First-principles data

optB88-vdW//rev-vdW-DF2 gives atomic O adsorbed on Rh(211) precovered with 5.6 O per nm² (1.78 nm² cell) (remark: the same calculation in rev-vdW-DF2 missed its lab check on clean surfaces; the layer rearranges into a higher form than its reference, and a lower one may exist; the clean surface's cell may differ in width) a coverage-induced change in adsorption energy from the clean surface (positive if weaker) of 0.73 eV.